EuLiP (space group P6_3/mmc)
functional: LDA
density of states N(E) averaged over approximately EF ± 0.2 eV: 1.398 states/eV per atom
spin polarization near the Fermi level: 98.23 %
largest local spin magnetic moment μ_spin: 6.738 Bohr magnetons

InB3N3Sb (space group P3m1)
functional: HSE
density of states N(E) averaged over approximately EF ± 0.2 eV: 0.078 states/eV per atom